Relaxed structures from a DFT study of N on C's site at the Si core of the Frank partial of vacancy type in SiC (P63mc)

They can include metastable forms and reference structures, such as a clean host or a free molecule. Learned potentials proposed many of the starting structures, and made any amorphous part.

The defect in the perfect supercell (C383NSi384), relaxed in r2SCAN:
768
Lattice="15.992 -20.1532 0 15.992 20.1532 0 0 0 12.3107" pbc="T T T"
C 16 -18.282 0.011
C 17.767 -15.744 0.003
Si 15.991 -15.115 0.003
C 10.661 -13.228 0
C 15.992 -13.23 0.001
C 21.322 -13.23 0.002
Si 14.215 -12.596 0
Si 19.546 -12.596 0
C 8.885 -10.702 -0.001
C 19.546 -10.703 -0.001
Si 10.662 -10.078 -0.001
Si 15.992 -10.078 -0.001
Si 21.323 -10.078 -0.001
C 10.661 -8.19 0
C 15.992 -8.19 0
C 21.323 -8.19 0
Si 7.108 -7.559 0.001
Si 12.438 -7.558 0
Si 17.769 -7.558 0
Si 23.099 -7.559 0
C 7.105 -5.663 0.002
C 12.437 -5.664 0.002
C 17.768 -5.664 0.001
C 23.099 -5.664 0.001
Si 5.33 -5.041 0.001
Si 10.661 -5.04 0.002
Si 15.991 -5.04 0.001
Si 21.321 -5.04 0.001
Si 26.651 -5.041 0.001
C 10.66 -3.151 0.001
C 15.992 -3.151 0
C 21.323 -3.151 0
C 26.653 -3.151 -0.001
C 5.327 -3.15 0.001
Si 8.885 -2.52 0.001
Si 14.215 -2.52 0
Si 19.545 -2.52 0
Si 24.875 -2.52 -0.001
C 3.535 -0.628 0.002
C 8.883 -0.626 -0.001
C 14.215 -0.625 -0.001
C 30.223 -0.628 0.01
Si 5.332 0.001 0.001
Si 10.662 -0.001 -0.001
Si 15.993 -0.001 -0.001
C 5.328 1.885 0
C 10.661 1.887 0
C 15.992 1.888 0
C 21.323 1.888 -0.001
C 26.654 1.887 -0.001
Si 7.109 2.519 0.001
Si 12.438 2.519 0
Si 17.769 2.518 0
Si 23.099 2.519 -0.001
C 7.105 4.412 0.003
C 12.437 4.413 0.002
C 17.768 4.413 0.001
C 23.099 4.413 0.001
C 28.429 4.412 0.003
Si 5.329 5.036 0.002
Si 10.661 5.037 0.002
Si 15.991 5.037 0.001
Si 21.321 5.037 0.001
Si 26.651 5.038 0.001
C 10.661 6.926 0.001
C 15.992 6.927 0
C 21.323 6.926 0
Si 8.885 7.557 0
Si 14.215 7.557 0
Si 19.546 7.557 0
Si 24.876 7.557 0
C 8.885 9.451 -0.001
Si 10.662 10.075 -0.001
Si 21.323 10.075 -0.001
C 10.661 11.964 0
C 15.992 11.967 0
C 21.322 11.966 0.001
Si 12.437 12.594 0
Si 17.769 12.594 0
C 12.437 14.49 0.002
C 17.767 14.494 0.002
Si 15.993 15.111 0.005
C 15.996 17.023 0.006
Si 14.208 17.629 0.001
Si 15.098 -17.633 1.539
C 15.103 -15.744 1.542
Si 13.324 -15.115 1.541
Si 18.656 -15.115 1.541
C 13.327 -13.229 1.539
C 18.657 -13.229 1.54
Si 11.549 -12.596 1.539
Si 16.88 -12.596 1.539
C 11.551 -10.702 1.538
C 16.881 -10.703 1.538
C 22.212 -10.702 1.538
Si 7.997 -10.078 1.538
Si 13.327 -10.078 1.538
Si 18.658 -10.078 1.538
C 7.996 -8.189 1.539
C 13.327 -8.19 1.539
C 18.657 -8.19 1.539
C 23.988 -8.189 1.538
Si 9.773 -7.559 1.539
Si 15.104 -7.558 1.539
Si 20.434 -7.558 1.539
Si 25.764 -7.559 1.539
C 9.771 -5.664 1.54
C 15.102 -5.664 1.54
C 20.433 -5.664 1.54
C 25.764 -5.664 1.54
Si 7.995 -5.04 1.541
Si 13.326 -5.04 1.54
Si 18.656 -5.04 1.54
Si 23.986 -5.04 1.54
C 7.994 -3.151 1.54
C 13.326 -3.151 1.539
C 18.657 -3.151 1.539
C 23.988 -3.151 1.538
C 29.317 -3.151 1.538
C 2.657 -3.13 1.539
Si 6.22 -2.521 1.539
Si 11.55 -2.52 1.539
Si 16.88 -2.52 1.539
Si 22.21 -2.52 1.538
Si 27.537 -2.521 1.538
N 0.891 -0.627 1.535
C 6.216 -0.626 1.537
C 11.549 -0.625 1.538
C 16.881 -0.625 1.538
C 22.213 -0.625 1.537
C 27.546 -0.626 1.536
Si 2.69 0.004 1.537
Si 7.998 -0.001 1.538
Si 13.327 -0.001 1.538
Si 18.658 -0.001 1.538
Si 23.988 -0.001 1.537
Si 29.313 0.005 1.536
C 2.651 1.871 1.538
C 7.995 1.887 1.539
C 13.326 1.887 1.539
C 18.657 1.888 1.538
C 23.988 1.887 1.538
C 29.318 1.888 1.538
Si 4.444 2.514 1.539
Si 9.774 2.519 1.54
Si 15.104 2.519 1.539
Si 20.434 2.519 1.538
Si 25.763 2.519 1.538
C 4.436 4.407 1.542
C 9.771 4.413 1.541
C 15.102 4.413 1.54
C 20.433 4.413 1.54
C 25.764 4.413 1.54
Si 7.995 5.037 1.541
Si 13.326 5.037 1.54
Si 18.656 5.037 1.54
Si 23.986 5.037 1.54
C 7.996 6.925 1.54
C 13.326 6.926 1.539
C 18.657 6.926 1.539
C 23.988 6.926 1.539
Si 6.22 7.557 1.539
Si 11.55 7.557 1.539
Si 16.88 7.557 1.539
Si 22.211 7.557 1.539
C 11.551 9.452 1.538
C 16.881 9.453 1.537
C 22.212 9.452 1.537
Si 7.997 10.075 1.538
Si 13.327 10.075 1.538
Si 18.658 10.075 1.538
C 13.327 11.966 1.538
C 18.657 11.967 1.539
Si 15.103 12.594 1.539
Si 20.433 12.596 1.539
C 15.103 14.494 1.541
C 20.429 14.497 1.541
Si 13.322 15.11 1.54
Si 18.654 15.112 1.541
Si 16.88 17.609 1.538
C 16 -18.281 3.065
Si 17.771 -17.632 3.082
C 17.767 -15.744 3.08
Si 15.991 -15.115 3.079
C 10.661 -13.228 3.078
C 15.992 -13.23 3.078
C 21.322 -13.229 3.078
Si 14.215 -12.596 3.078
Si 19.546 -12.596 3.078
C 8.885 -10.702 3.076
C 14.216 -10.703 3.076
C 19.546 -10.703 3.076
Si 10.662 -10.078 3.077
Si 15.993 -10.078 3.077
Si 21.323 -10.078 3.077
C 10.661 -8.19 3.078
C 15.992 -8.19 3.078
C 21.323 -8.189 3.078
Si 7.108 -7.559 3.078
Si 12.438 -7.558 3.078
Si 17.769 -7.558 3.078
Si 23.099 -7.558 3.078
C 7.105 -5.663 3.079
C 12.437 -5.664 3.079
C 17.768 -5.664 3.079
C 23.099 -5.664 3.079
Si 5.33 -5.041 3.081
Si 10.661 -5.04 3.079
Si 15.991 -5.04 3.079
Si 21.321 -5.04 3.079
Si 26.651 -5.041 3.079
C 10.66 -3.151 3.078
C 15.992 -3.151 3.078
C 21.323 -3.151 3.078
C 26.653 -3.151 3.077
C 5.328 -3.15 3.078
Si 3.556 -2.524 3.085
Si 8.885 -2.52 3.078
Si 14.215 -2.52 3.078
Si 19.545 -2.52 3.078
Si 24.875 -2.52 3.077
C 3.536 -0.628 3.07
C 8.883 -0.626 3.076
C 14.215 -0.625 3.077
C 19.547 -0.625 3.076
C 24.879 -0.625 3.075
C 30.224 -0.628 3.06
Si 5.332 0.001 3.073
Si 10.662 -0.001 3.077
Si 15.993 -0.001 3.077
Si 21.323 -0.001 3.076
Si 26.653 0 3.075
Si 31.974 0.006 3.096
C 5.328 1.886 3.078
C 10.661 1.887 3.078
C 15.992 1.888 3.078
C 21.323 1.888 3.077
C 26.654 1.887 3.076
Si 7.109 2.519 3.078
Si 12.438 2.519 3.078
Si 17.769 2.518 3.078
Si 23.099 2.519 3.077
Si 28.426 2.521 3.078
C 7.105 4.412 3.08
C 12.437 4.413 3.079
C 17.768 4.413 3.079
C 23.099 4.413 3.079
C 28.429 4.412 3.08
Si 5.33 5.036 3.08
Si 10.661 5.037 3.079
Si 15.991 5.037 3.079
Si 21.321 5.037 3.079
Si 26.651 5.038 3.079
C 10.661 6.926 3.078
C 15.992 6.927 3.078
C 21.323 6.926 3.078
Si 8.885 7.557 3.078
Si 14.215 7.557 3.078
Si 19.546 7.557 3.078
Si 24.876 7.557 3.078
C 8.885 9.451 3.076
C 14.216 9.453 3.076
C 19.547 9.453 3.076
Si 10.662 10.075 3.076
Si 15.993 10.075 3.076
Si 21.323 10.075 3.076
C 10.661 11.964 3.077
C 15.992 11.967 3.077
C 21.322 11.966 3.077
Si 12.437 12.594 3.078
Si 17.769 12.594 3.078
C 12.437 14.49 3.079
C 17.767 14.494 3.08
Si 15.993 15.112 3.076
C 15.995 17.023 3.071
Si 14.208 17.63 3.075
Si 15.103 -17.639 4.618
C 15.105 -15.747 4.616
Si 13.325 -15.117 4.618
Si 18.658 -15.115 4.62
C 13.328 -13.23 4.617
C 18.657 -13.229 4.617
Si 11.55 -12.597 4.617
Si 16.88 -12.596 4.617
C 11.551 -10.703 4.615
C 16.881 -10.703 4.615
C 22.212 -10.703 4.615
Si 7.997 -10.078 4.615
Si 13.328 -10.078 4.616
Si 18.658 -10.078 4.615
C 7.996 -8.189 4.616
C 13.327 -8.19 4.617
C 18.657 -8.19 4.616
C 23.988 -8.189 4.616
Si 9.773 -7.559 4.617
Si 15.104 -7.559 4.617
Si 20.434 -7.558 4.617
Si 25.764 -7.559 4.617
C 9.771 -5.664 4.618
C 15.102 -5.664 4.618
C 20.433 -5.664 4.618
C 25.764 -5.663 4.618
Si 7.996 -5.04 4.618
Si 13.326 -5.04 4.618
Si 18.656 -5.04 4.618
Si 23.986 -5.04 4.618
C 2.666 -3.152 4.619
C 7.994 -3.151 4.617
C 13.326 -3.151 4.617
C 18.657 -3.151 4.617
C 23.989 -3.151 4.616
C 29.321 -3.149 4.614
Si 6.22 -2.521 4.618
Si 11.55 -2.52 4.617
Si 16.88 -2.52 4.617
Si 22.211 -2.52 4.616
Si 27.54 -2.521 4.615
C 0.895 -0.628 4.596
C 6.213 -0.626 4.612
C 11.549 -0.625 4.615
C 16.881 -0.625 4.615
C 22.213 -0.625 4.615
C 27.551 -0.626 4.609
Si 2.671 0.005 4.62
Si 7.996 -0.001 4.614
Si 13.327 -0.001 4.616
Si 18.658 -0.001 4.615
Si 23.989 -0.001 4.614
Si 29.323 0.001 4.615
C 2.666 1.888 4.617
C 7.995 1.887 4.616
C 13.326 1.888 4.617
C 18.657 1.888 4.616
C 23.989 1.887 4.615
C 29.321 1.886 4.613
Si 4.445 2.521 4.619
Si 9.773 2.519 4.617
Si 15.103 2.519 4.617
Si 20.434 2.519 4.616
Si 25.764 2.519 4.616
C 4.441 4.412 4.62
C 9.771 4.413 4.618
C 15.102 4.414 4.618
C 20.433 4.413 4.618
C 25.764 4.413 4.618
Si 7.995 5.037 4.618
Si 13.326 5.037 4.618
Si 18.656 5.037 4.617
Si 23.986 5.037 4.618
C 7.996 6.925 4.617
C 13.326 6.926 4.617
C 18.657 6.926 4.617
C 23.988 6.926 4.617
Si 6.22 7.557 4.617
Si 11.55 7.557 4.617
Si 16.88 7.557 4.617
Si 22.211 7.557 4.616
C 11.551 9.452 4.615
C 16.881 9.453 4.615
C 22.212 9.452 4.615
Si 7.997 10.075 4.615
Si 13.328 10.075 4.615
Si 18.658 10.075 4.615
C 13.328 11.966 4.616
C 18.657 11.966 4.616
Si 15.104 12.596 4.616
Si 20.435 12.594 4.617
C 15.105 14.497 4.616
C 20.433 14.49 4.619
Si 13.324 15.113 4.617
Si 18.659 15.109 4.621
Si 16.886 17.629 4.621
C 15.995 -18.268 6.153
Si 17.771 -17.632 6.158
C 17.768 -15.741 6.158
Si 15.992 -15.117 6.157
C 10.662 -13.228 6.155
C 15.991 -13.23 6.155
C 21.322 -13.228 6.156
Si 14.215 -12.597 6.155
Si 19.546 -12.596 6.156
C 8.885 -10.702 6.154
C 14.216 -10.703 6.154
C 19.546 -10.702 6.154
Si 10.662 -10.078 6.154
Si 15.992 -10.078 6.154
Si 21.323 -10.078 6.154
C 10.661 -8.19 6.155
C 15.992 -8.19 6.155
C 21.323 -8.19 6.155
Si 7.108 -7.559 6.156
Si 12.438 -7.558 6.156
Si 17.769 -7.558 6.155
Si 23.099 -7.558 6.155
C 7.106 -5.664 6.157
C 12.437 -5.664 6.157
C 17.768 -5.664 6.157
C 23.099 -5.664 6.157
Si 5.331 -5.041 6.158
Si 10.661 -5.04 6.157
Si 15.991 -5.04 6.156
Si 21.322 -5.04 6.156
Si 26.652 -5.04 6.156
C 5.331 -3.151 6.156
C 10.66 -3.151 6.156
C 15.992 -3.151 6.156
C 21.323 -3.151 6.155
C 26.655 -3.15 6.154
Si 3.557 -2.522 6.158
Si 8.885 -2.52 6.156
Si 14.215 -2.52 6.156
Si 19.546 -2.52 6.155
Si 24.876 -2.52 6.154
C 3.554 -0.626 6.152
C 8.882 -0.625 6.153
C 14.215 -0.625 6.154
C 19.547 -0.625 6.154
C 24.882 -0.625 6.152
C 30.212 -0.626 6.15
Si -0.001 0.001 6.153
Si 5.333 0 6.155
Si 10.661 -0.001 6.154
Si 15.992 -0.001 6.154
Si 21.324 -0.001 6.154
Si 26.657 0 6.152
C 5.331 1.887 6.156
C 10.661 1.887 6.155
C 15.992 1.888 6.155
C 21.323 1.888 6.155
C 26.655 1.887 6.153
Si 7.109 2.519 6.156
Si 12.438 2.519 6.156
Si 17.769 2.518 6.155
Si 23.099 2.519 6.155
Si 28.429 2.519 6.155
C 7.106 4.413 6.158
C 12.437 4.413 6.157
C 17.768 4.414 6.156
C 23.099 4.413 6.157
C 28.431 4.412 6.157
Si 5.331 5.038 6.158
Si 10.661 5.037 6.157
Si 15.991 5.037 6.156
Si 21.322 5.037 6.156
Si 26.652 5.037 6.157
C 10.661 6.926 6.156
C 15.992 6.927 6.156
C 21.323 6.926 6.155
Si 8.885 7.557 6.156
Si 14.215 7.557 6.155
Si 19.546 7.557 6.155
Si 24.876 7.557 6.155
C 8.885 9.452 6.154
C 14.216 9.453 6.154
C 19.546 9.452 6.154
Si 10.662 10.075 6.154
Si 15.992 10.075 6.154
Si 21.323 10.075 6.154
C 10.662 11.965 6.155
C 15.992 11.966 6.154
C 21.323 11.964 6.155
Si 12.438 12.595 6.155
Si 17.769 12.593 6.156
C 12.439 14.491 6.156
C 17.768 14.49 6.158
Si 15.993 15.112 6.158
C 15.993 17.004 6.154
Si 14.215 17.632 6.155
Si 15.103 -17.634 7.694
C 15.103 -15.743 7.697
Si 13.326 -15.116 7.696
Si 18.658 -15.114 7.697
C 13.327 -13.229 7.695
C 18.657 -13.228 7.695
Si 11.549 -12.596 7.694
Si 16.88 -12.597 7.695
C 11.551 -10.703 7.693
C 16.881 -10.704 7.693
C 22.212 -10.702 7.693
Si 7.997 -10.079 7.693
Si 13.327 -10.078 7.693
Si 18.658 -10.078 7.693
C 7.996 -8.19 7.694
C 13.327 -8.19 7.694
C 18.657 -8.19 7.694
C 23.988 -8.189 7.694
Si 9.773 -7.559 7.695
Si 15.104 -7.558 7.694
Si 20.434 -7.558 7.694
Si 25.765 -7.558 7.694
C 9.772 -5.664 7.696
C 15.102 -5.664 7.696
C 20.433 -5.664 7.695
C 25.765 -5.663 7.695
Si 7.996 -5.041 7.696
Si 13.326 -5.04 7.695
Si 18.656 -5.04 7.695
Si 23.987 -5.04 7.695
C 2.666 -3.152 7.695
C 7.996 -3.151 7.695
C 13.326 -3.151 7.695
C 18.657 -3.151 7.694
C 23.989 -3.151 7.694
C 29.32 -3.15 7.694
Si 6.221 -2.521 7.695
Si 11.55 -2.52 7.695
Si 16.88 -2.52 7.694
Si 22.211 -2.52 7.694
Si 27.542 -2.52 7.693
C 0.893 -0.626 7.691
C 6.219 -0.626 7.692
C 11.548 -0.625 7.693
C 16.881 -0.625 7.693
C 22.215 -0.625 7.692
C 27.547 -0.626 7.691
Si 2.669 0.001 7.692
Si 7.997 -0.001 7.693
Si 13.327 -0.001 7.693
Si 18.658 -0.001 7.693
Si 23.991 -0.001 7.692
Si 29.32 -0.001 7.691
C 2.667 1.887 7.694
C 7.996 1.887 7.695
C 13.326 1.887 7.694
C 18.657 1.888 7.694
C 23.989 1.887 7.693
C 29.321 1.886 7.693
Si 4.445 2.52 7.695
Si 9.774 2.519 7.695
Si 15.103 2.518 7.694
Si 20.434 2.519 7.694
Si 25.765 2.518 7.693
C 4.441 4.413 7.697
C 9.772 4.413 7.696
C 15.102 4.414 7.695
C 20.433 4.413 7.695
C 25.765 4.412 7.696
Si 7.996 5.038 7.696
Si 13.326 5.037 7.695
Si 18.656 5.037 7.695
Si 23.987 5.037 7.695
C 7.996 6.926 7.695
C 13.326 6.926 7.695
C 18.657 6.926 7.694
C 23.988 6.925 7.694
Si 6.22 7.558 7.695
Si 11.55 7.557 7.694
Si 16.88 7.557 7.694
Si 22.211 7.556 7.694
C 11.551 9.452 7.693
C 16.881 9.453 7.693
C 22.212 9.451 7.693
Si 7.997 10.075 7.693
Si 13.327 10.075 7.693
Si 18.658 10.074 7.693
C 13.327 11.965 7.694
C 18.657 11.964 7.694
Si 15.103 12.595 7.694
Si 20.435 12.593 7.694
C 15.103 14.492 7.696
C 20.433 14.489 7.696
Si 13.325 15.113 7.695
Si 18.658 15.111 7.696
Si 16.884 17.631 7.693
C 15.995 -18.268 9.234
Si 17.77 -17.632 9.231
C 17.768 -15.741 9.236
Si 15.992 -15.117 9.236
C 10.662 -13.228 9.233
C 15.991 -13.23 9.234
C 21.322 -13.228 9.234
Si 14.215 -12.597 9.233
Si 19.546 -12.596 9.233
C 8.885 -10.702 9.232
C 14.216 -10.703 9.232
C 19.546 -10.702 9.232
Si 10.662 -10.078 9.232
Si 15.992 -10.078 9.232
Si 21.323 -10.078 9.232
C 10.661 -8.19 9.233
C 15.992 -8.19 9.233
C 21.323 -8.189 9.233
Si 7.108 -7.559 9.233
Si 12.438 -7.558 9.233
Si 17.769 -7.558 9.233
Si 23.099 -7.558 9.233
C 7.106 -5.664 9.235
C 12.437 -5.664 9.235
C 17.768 -5.664 9.234
C 23.099 -5.664 9.234
Si 5.331 -5.042 9.234
Si 10.661 -5.04 9.235
Si 15.991 -5.04 9.234
Si 21.322 -5.04 9.234
Si 26.652 -5.04 9.234
C 5.33 -3.152 9.233
C 10.66 -3.151 9.234
C 15.992 -3.151 9.233
C 21.323 -3.151 9.233
C 26.655 -3.15 9.233
Si 3.557 -2.522 9.23
Si 8.885 -2.52 9.234
Si 14.215 -2.52 9.233
Si 19.546 -2.52 9.233
Si 24.876 -2.52 9.232
C 3.554 -0.626 9.231
C 8.882 -0.625 9.233
C 14.215 -0.625 9.232
C 19.547 -0.625 9.231
C 24.881 -0.625 9.232
C 30.212 -0.626 9.231
Si -0.001 0.001 9.229
Si 5.333 0 9.23
Si 10.661 -0.001 9.233
Si 15.992 -0.001 9.232
Si 21.324 -0.001 9.231
Si 26.656 -0.001 9.231
C 5.331 1.887 9.233
C 10.661 1.887 9.233
C 15.992 1.888 9.233
C 21.323 1.888 9.232
C 26.655 1.887 9.232
Si 7.109 2.519 9.233
Si 12.438 2.519 9.233
Si 17.769 2.518 9.233
Si 23.099 2.519 9.232
Si 28.429 2.519 9.232
C 7.106 4.413 9.235
C 12.437 4.413 9.235
C 17.768 4.414 9.234
C 23.099 4.413 9.234
C 28.431 4.412 9.236
Si 5.331 5.038 9.235
Si 10.661 5.037 9.235
Si 15.991 5.037 9.234
Si 21.322 5.037 9.234
Si 26.652 5.037 9.235
C 10.661 6.926 9.234
C 15.992 6.927 9.233
C 21.323 6.926 9.233
Si 8.885 7.557 9.233
Si 14.215 7.557 9.233
Si 19.546 7.557 9.233
Si 24.876 7.557 9.233
C 8.885 9.451 9.232
C 14.216 9.452 9.232
C 19.546 9.452 9.232
Si 10.662 10.075 9.232
Si 15.992 10.075 9.232
Si 21.323 10.075 9.232
C 10.662 11.965 9.233
C 15.992 11.966 9.233
C 21.323 11.964 9.233
Si 12.438 12.595 9.233
Si 17.769 12.593 9.233
C 12.438 14.491 9.235
C 17.768 14.49 9.235
Si 15.993 15.112 9.234
C 15.993 17.004 9.234
Si 14.215 17.632 9.231
Si 15.103 -17.639 10.77
C 15.105 -15.747 10.778
Si 13.325 -15.117 10.774
Si 18.658 -15.115 10.773
C 13.328 -13.23 10.772
C 18.657 -13.229 10.773
Si 11.55 -12.597 10.772
Si 16.88 -12.596 10.772
C 11.551 -10.703 10.771
C 16.881 -10.703 10.771
C 22.212 -10.703 10.771
Si 7.997 -10.078 10.771
Si 13.328 -10.078 10.771
Si 18.658 -10.078 10.771
C 7.996 -8.189 10.772
C 13.327 -8.19 10.772
C 18.657 -8.19 10.772
C 23.988 -8.189 10.771
Si 9.773 -7.559 10.772
Si 15.104 -7.559 10.772
Si 20.434 -7.558 10.772
Si 25.764 -7.559 10.772
C 9.771 -5.664 10.774
C 15.102 -5.664 10.773
C 20.434 -5.664 10.773
C 25.764 -5.663 10.773
Si 7.996 -5.04 10.774
Si 13.326 -5.04 10.773
Si 18.656 -5.04 10.773
Si 23.986 -5.04 10.773
C 2.665 -3.152 10.771
C 7.994 -3.151 10.773
C 13.326 -3.151 10.773
C 18.657 -3.151 10.772
C 23.988 -3.151 10.771
C 29.32 -3.149 10.773
Si 6.22 -2.521 10.771
Si 11.55 -2.52 10.772
Si 16.88 -2.52 10.772
Si 22.21 -2.52 10.771
Si 27.54 -2.521 10.772
C 0.895 -0.628 10.785
C 6.213 -0.626 10.772
C 11.549 -0.625 10.771
C 16.881 -0.625 10.771
C 22.213 -0.625 10.77
C 27.55 -0.626 10.773
Si 2.671 0.005 10.763
Si 7.996 -0.001 10.772
Si 13.327 -0.001 10.771
Si 18.658 -0.001 10.77
Si 23.989 -0.001 10.77
Si 29.322 0.001 10.767
C 2.666 1.887 10.771
C 7.994 1.887 10.773
C 13.326 1.887 10.772
C 18.657 1.888 10.771
C 23.989 1.887 10.771
C 29.321 1.885 10.773
Si 4.445 2.521 10.77
Si 9.773 2.518 10.773
Si 15.103 2.519 10.772
Si 20.434 2.519 10.771
Si 25.764 2.519 10.771
C 4.441 4.412 10.774
C 9.771 4.413 10.774
C 15.102 4.414 10.773
C 20.433 4.413 10.773
C 25.764 4.413 10.773
Si 7.995 5.037 10.774
Si 13.326 5.037 10.773
Si 18.656 5.037 10.773
Si 23.986 5.037 10.773
C 7.995 6.925 10.773
C 13.326 6.926 10.772
C 18.657 6.926 10.772
C 23.988 6.926 10.772
Si 6.219 7.556 10.773
Si 11.55 7.557 10.772
Si 16.88 7.557 10.772
Si 22.211 7.557 10.772
C 11.551 9.452 10.771
C 16.881 9.453 10.771
C 22.212 9.452 10.771
Si 7.997 10.075 10.771
Si 13.328 10.075 10.771
Si 18.658 10.075 10.771
C 13.328 11.966 10.771
C 18.657 11.966 10.772
Si 15.104 12.596 10.773
Si 20.435 12.594 10.772
C 15.105 14.497 10.777
C 20.433 14.49 10.774
Si 13.324 15.112 10.774
Si 18.658 15.109 10.771
Si 16.886 17.629 10.765
Si 17.772 -17.631 12.306
C 14.216 -10.703 12.309
Si 3.556 -2.524 12.304
C 19.547 -0.625 12.309
C 24.879 -0.625 12.308
Si 21.323 -0.001 12.309
Si 26.653 0 12.308
Si 31.972 0.005 12.286
Si 28.426 2.521 12.309
C 14.216 9.453 12.309
C 19.546 9.453 12.309
Si 15.992 10.075 12.309
